Simulation summary

With DFT (r2SCAN), we obtain for OsCoW<sub>4</sub> (I422) a net magnetic moment μ of 0.0 μB/atom.

Calculations on LaTlSe<sub>2</sub> (Amm2) with HSEsol yield a net magnetic moment μ of 0.0 μB/atom.

Calculations on LiKS (P4/nmm) with HSEsol yield a net magnetic moment μ of 0.0 μB/atom.

Calculations on Al<sub>3</sub>AgAs<sub>2</sub>Se<sub>2</sub> (P-4m2) with DFT (r2SCAN) yield a net magnetic moment μ of 0.0 μB/atom.

Calculations on TaAgCs<sub>2</sub>S<sub>4</sub> (C2) with r²SCAN+rVV10 yield a net magnetic moment μ of 0.0 μB/atom.

Calculations on NbTe<sub>2</sub> (R-3m) with r²SCAN+rVV10 yield a net magnetic moment μ of 0.3 μB/atom.

With r²SCAN+rVV10, we obtain for InEu<sub>2</sub>KS<sub>4</sub> (I-42m) a net magnetic moment μ of 1.8 μB/atom.

Calculations on RbPb3O6 (C2/m) with DFT (r2SCAN) yield a net magnetic moment μ of 0.0 μB/atom.

Calculations on TiLiSi<sub>2</sub>O<sub>6</sub> pyroxene with r²SCAN+U yield a net magnetic moment μ of 0.0 μB/atom.

With r²SCAN+rVV10, we obtain for AlFr<sub>3</sub>Cl<sub>6</sub> (C2/c) a net magnetic moment μ of 0.0 μB/atom.

Calculations on In<sub>2</sub>Cd<sub>3</sub>S<sub>6</sub> (P3m1) with r²SCAN+rVV10 yield a net magnetic moment μ of 0.0 μB/atom.

With DFT (r2SCAN), we obtain for PtUAs (P-3m1) a net magnetic moment μ of 0.0 μB/atom.

With r²SCAN+U, we obtain for WCrI<sub>2</sub>Cl<sub>4</sub> (P-1) a net magnetic moment μ of 0.0 μB/atom.

Calculations on AgSrAs (P6<sub>3</sub>/mmc) with DFT (r2SCAN) yield a net magnetic moment μ of 0.0 μB/atom.

Calculations on SbCNCl<sub>6</sub> (I4) with optB86b-vdW yield a net magnetic moment μ of 0.0 μB/atom.

With DFT (PBE), we obtain for Pd<sub>2</sub>OsWTi<sub>4</sub> (P4/mmm) a net magnetic moment μ of 0.0 μB/atom.